B₂FeMnW in No. 65; r2SCAN meta-GGA; net magnetic moment: 0.8 μB/atom
Ag₄Pt in No. 166, Cd_Ag center (next to 12 Ag), on 1 of 28 sublattice sites; DFT-LDA; density of states within about 0.4 eV of the Fermi level: 0.343 states/eV per atom
N₃O₂Zr₈(110) in No. 12, thickness t = 11.0 Å; HISS (remark: doubtful: it includes the strain energy of another functional's geometry); surface energy: 2.0 J/m2
Ni₂O₅P in No. 70; HSE06 hybrid DFT (remark: doubtful: the cells may be in different spin or electronic states, so their differences needn't come from the stated change); density of states within about 0.4 eV of the Fermi level: 0.091 states/eV per atom; largest spin moment on one atom: 1.525 μB
Al₅Mn₂Sc in No. 139, neutral Al_Sc center, 32-atom supercell; r2SCAN meta-GGA; mean outward shift of the defect site's first shell of neighbours: -0.023 Å; largest shift of a host atom: 0.072 Å
BeTe₂Zn in No. 8; DFT (PBEsol); bulk modulus: 55 GPa
K₂SbTe₄Y in No. 10, neutral Y_Sb center, 32-atom supercell; DFT-LDA; calculated widest gap near the Fermi level: 1.479 eV; calculated gap between filled and empty levels: 1.479 eV
Ag₄I₈K₂LiNa in No. 16; DFT (PBEsol); onset of strong absorption (10 per μm): 2.877 eV; reflectance at 589 nm: 17.69 %; refractive index at 589 nm: 2.452; extinction coefficient at 589 nm: 0.003; refractive index at 193 nm: 2.027; extinction coefficient at 193 nm: 1.411
Ba₂O₆SbTb in No. 225; HSEsol; largest spin moment on one atom: 5.881 μB
Ag₂Ga₉Mg₃ in No. 71; SG4; density of states within about 0.4 eV of the Fermi level: 0.294 states/eV per atom
L21 Pd₂SnTm; DFT (PBEsol); net magnetic moment: 0.4 μB/atom
corundum-type diindium trisulfide(10-10), thickness t = 5.7 Å; sX-LDA; electron affinity: 4.6 eV
In₆PSb₅(110) in No. 12, thickness t = 7.9 Å; HSE06 hybrid DFT (remark: doubtful: this k-mesh is coarse for a metal); ionization energy: 4.6 eV
CNb₂Se₂ in No. 164, two-dimensional (2D) nanosheet, 2L; DFT-LDA; density of states within about 0.2 eV of the Fermi level: 0.201 states/eV per atom
Pd₆ScTi in No. 123, Au_Pd center (next to 8 Pd and 4 Ti), on 1 of 24 sublattice sites; PET-OMat-S (machine-learned potential); substitution energy: 0.1 eV
AgAu₂In₂Sn in No. 115; DFT (PBEsol); density of states within about 0.4 eV of the Fermi level: 0.352 states/eV per atom
Ti5V7 in P-3m1, Ta substituting for Ti (next to 6 V), 1 in 15; r2SCAN+SOC (remark: doubtful: it includes the strain energy of another functional's geometry); substitution energy: -0.4 eV
AsMo₂P₃(010) in No. 8, thickness t = 9.4 Å; PET-OMAD-S (machine-learned potential); surface energy: 2.2 J/m2
MoSeTe in No. 186, two-dimensional (2D) nanosheet, 2L; sX-LDA (remark: doubtful); electron affinity: 5.2 eV
GeNb₂Ni₂Si in No. 99, neutral Si_Ge center, 24-atom simulation cell, with respect to the elemental phases; SCAN+rVV10 (remark: doubtful: it includes the strain energy of another functional's geometry); formation energy: -0.4 eV
Al₂As₂GaInSb₂ in No. 8; DFT (PBEsol); mean electron effective mass: 0.07 m_e
AgCuGaInSe₄ in No. 82, Tl_In center, on 1 of 4 sublattice sites; r2SCAN meta-GGA; substitution energy: 1.1 eV
C₄MoSi₂Ta in No. 156; r2SCAN meta-GGA; calculated band gap: 0.0 eV
Cu₂HoSi₂ in No. 139; r2SCAN meta-GGA; net magnetic moment: 0.8 μB/atom